{"formula": "(100)-oriented CaBe2Ge2-type Ni2ThP2 surface", "case": "4.1 Å thick film", "xc": "DFT-r2SCAN", "average nearest-neighbor distance [Å]": 2.347, "vertical distance between the film's topmost and bottommost nuclei [Å]": 2.667, "min. internuclear distance [Å]": 2.216}
{"formula": "BiSb3Se3Te3", "case": "neutral selenium-site vacancy (VSe) (next to 1 Bi and 5 Sb) in a sheet, 20-atom simulation cell", "xc": "r2SCAN+D4", "remark": "doubtful", "CBM depth below vacuum [eV]": 4.07}
{"formula": "In4GaAs2Sb3", "sg": "R3m", "case": "(11-20) surface, 8.9 Å film", "xc": "DFT-r2SCAN", "CBM depth below vacuum [eV]": 3.81}
{"formula": "orthorhombic VWS4", "sg": "#38", "case": "neutral vanadium on the tungsten site, (10-10)-oriented, in-plane biaxial strain of -3%, supercell size 24 atoms", "xc": "PBE+D3(BJ)", "average displacement of first-nearest-neighbor atoms away from the defect site [Å]": -0.054, "largest displacement of a host atom [Å]": 0.054}
{"formula": "Ta2O5", "sg": "Cmmm", "case": "(010) surface, 19.4 Å film", "xc": "PBE0@PBE", "ionisation energy [eV]": 7.18}
{"formula": "Al3GaO6", "sg": "Cm", "case": "neutral Al vacancy (site 2 of 3), 30-atom cell", "xc": "DFT-r2SCAN", "average displacement of first-nearest-neighbor atoms away from the defect site [Å]": 0.086, "largest displacement of a host atom [Å]": 0.150}
{"formula": "monoclinic ZnCdSeTe", "sg": "#8", "case": "neutral zinc on the cadmium site (ZnCd), +2.25% biaxial strain in the (11-20) plane of the ordered structure, 32-atom supercell, referenced to the pure elements", "xc": "DFT-PBEsol", "remark": "doubtful: it includes the strain energy of another functional's geometry", "formation energy [eV]": 0.21}
{"formula": "Na3AgLi4S4", "sg": "P-43m", "xc": "PET-OMAD-S (machine-learned potential)", "volume [Å³ per atom]": 18.8}
{"formula": "cubic Co4NbTi", "sg": "#216", "case": "neutral titanium on the cobalt site (TiCo), 24-atom simulation cell", "xc": "DFT-PBE", "remark": "doubtful", "net spin magnetic moment per cell [Bohr magnetons]": 0.427, "largest local spin magnetic moment μ_spin [Bohr magnetons]": 0.045}
{"formula": "(10-10)-oriented rhombohedral IrMo surface", "sg": "#166", "case": "3.9 Å thick film", "xc": "DFT-PBEsol", "density of states within about 0.2 eV of the Fermi energy [states/eV per atom]": 1.048}
{"formula": "cubic GaInPt", "sg": "#216", "case": "aluminum on the gallium site (AlGa), 1 out of 8", "xc": "PET-MAD-S 1.6 (machine-learned potential)", "energy of substitution [eV]": -0.36}
{"formula": "rhombohedral Hf5C2N3", "sg": "#166", "xc": "DFT-PBE", "a-axis lattice constant [Å]": 3.245, "lattice parameter c [Å]": 39.60, "density [g/cc]": 13.22, "average nearest-neighbor distance [Å]": 2.276, "min. internuclear distance [Å]": 2.262}
{"formula": "cubic NiLuP", "sg": "#216", "case": "neutral lutetium-site vacancy (VLu), 24-atom simulation cell, with respect to the elemental phases", "xc": "DFT-PBEsol", "formation energy [eV]": 1.37}
{"formula": "orthorhombic ZnGaAlO4", "sg": "#74", "case": "lithium on the zinc site (LiZn), 1 out of 4", "xc": "DFT-r2SCAN", "net spin magnetic moment per cell [Bohr magnetons]": 1, "largest local spin magnetic moment μ_spin [Bohr magnetons]": 0.124}
{"formula": "Cd3HgSe4", "sg": "Pm", "xc": "PW91", "remark": "doubtful: the gap is so narrow that the bands may be crossed or inverted", "computed band gap [eV]": 0.08}
{"formula": "WMoS4", "sg": "Pmmn", "case": "sheet, 1 layer", "xc": "r2SCAN+rVV10", "remark": "doubtful", "hole conductivity effective mass (directional harmonic mean) [m₀]": 2.777}
{"formula": "chalcopyrite CuGaSe2", "sg": "I-42d", "case": "(110) surface, 6.0 Å film", "xc": "DFT (LDA)", "computed min. direct gap [eV]": 1.015, "lab value": "bulk CuGaSe2 (chalcopyrite, I-42d): band gap 1.68 eV (300 K)"}
{"formula": "zinc-blende GaN", "case": "neutral nitrogen-site vacancy (VN), 32-atom simulation cell", "xc": "DFT (LDA)", "remark": "doubtful", "net spin magnetic moment per cell [Bohr magnetons]": 0.328, "largest local spin magnetic moment μ_spin [Bohr magnetons]": 0.018}
{"formula": "rhombohedral Al3GaAsSb3", "sg": "#160", "xc": "PET-OMat-S (machine-learned potential)", "lowest Γ-point phonon frequency excluding acoustic modes (imaginary reported as negative) [1/cm]": 39.68}
{"formula": "cubic PtCs2F6", "sg": "#225", "case": "neutral platinum-site vacancy (VPt), 36-atom simulation cell", "xc": "DFT-PBEsol", "average displacement of first-nearest-neighbor atoms away from the defect site [Å]": -0.062, "largest displacement of a host atom [Å]": 1.526}
{"formula": "(100)-oriented tetragonal rutile VO2 surface", "case": "9.1 Å thick film", "xc": "PET-OMAD-S (machine-learned potential)", "surface energy σ [J/m^2]": 0.72}
{"formula": "orthorhombic SnHfS4", "sg": "#74", "case": "phosphorus on the sulfur site (PS) (next to 1 Hf and 2 Sn), 1 out of 16", "xc": "DFT-PBE", "a-axis lattice constant [Å]": 7.278, "b lattice parameter [Å]": 7.467, "lattice parameter c [Å]": 10.82, "average nearest-neighbor distance at the 3-coordinate dopant site [Å]": 2.650, "relative change in mean atomic volume [%]": 1.777}
{"formula": "3C-Ag", "xc": "DFT-PBEsol", "remark": "doubtful", "density of states within about 0.4 eV of the Fermi energy [states/eV per atom]": 0.262}
{"formula": "tetragonal Sn3CuO4", "sg": "#99", "xc": "r2SCAN+rVV10", "density of states within about 0.4 eV of the Fermi energy [states/eV per atom]": 0.190}